Calculations on SiC₂N₄ (space group Pn-3m) (+3% biaxial strain in the (001) plane) with HSE yield an average volume per atom of 21 A^3/atom.
With r²SCAN+D3(BJ), we obtain for VWS2Se2 (space group P-3m1) a net spin moment of 0.2 Bohr magnetons per atom.
With r²SCAN, we obtain for RbMgCuTe₂ (space group I-4m2) (+1% uniaxial strain along [110]) (remark: doubtful) a hole effective mass (harmonic mean over directions) of 0.614 m_0.
Calculations on C38-type manganese aluminum germanide (-0.5% uniaxial strain along [100]) with PBEsol+DMFT yield a max. long-lived d moment (PM state) of 1.801 μ_B and a largest instantaneous d-shell moment m_inst of 2.486 μ_B.